LDA on r²SCAN+rVV10 geometries gives Gd in place of Hf at the 180° domain wall on (110) in polar orthorhombic (Pca21) Hf0.5Zr0.5O2 (with the tetragonal pattern reversed and the polar layers in register, cations ordered in planes that alternate along c, charge -1, defect at (0, 0, 0) of the non-polar parent's cell, one defect per 74 Å² of wall, wall moving with oxygen crossing the cation plane) (remark: not checked against measurements; depends on the cell's width; uncorrected for its images' field, which can attract the wall) an overall activation energy for the domain wall to cross the defect, easier direction of 0.302 eV and a largest overall uphill energy for the domain wall to get past the defect, harder of the two directions of 0.346 eV.